An O atom (in C6H18HfN3OZn; bonded to Hf and Zn; accepting an H bond from O) of the adsorbed product of the step Zn-O-H* + Hf(NMe2)4 → Zn-O-Hf(NMe2)3* + HNMe2 (earlier: ZnMe2 binds at O-H and loses Me as CH4, then H2O replaces the grafted group's Me with OH, releasing CH4) on OH-terminated α-cristobalite SiO2(101) bearing 4.9 single Si–OH groups per square nanometer (surface coverage 0.61 nm⁻²) was studied in HSE06 ΔSCF on r²SCAN+rVV10 geometries (remark: its lab check passed, but had no case like this; the product may have lower forms), where its O 1s binding energy (referenced to the vacuum level of the adsorbate-free surface, calibrated to one measured line) equals 535.49 eV and its EB(O 1s) − EB(substrate O 1s) equals -2.46 eV.

A surface O atom (bonded to 2 H and 2 Hf; donating an H bond to O; 0.5 Å below the adsorbate-free surface's top heavy atom) beside reacted SOCl2 (split into ClOS (on Hf and O) and Cl (on Hf)) on hydroxylated (-111) surface of monoclinic HfO2 with 2.3 terminal and 2.3 bridging OH groups per nm² (surface coverage 0.76 nm⁻²) was studied in PBEsol ΔSCF on r²SCAN+rVV10 geometries (remark: its lab check passed, but had no case like this; other products may be lower), where its O 1s binding energy (referenced to the vacuum level of the adsorbate-free surface, calibrated to one measured line) equals 539.39 eV and its EB(O 1s) − EB(substrate O 1s) equals 4.05 eV.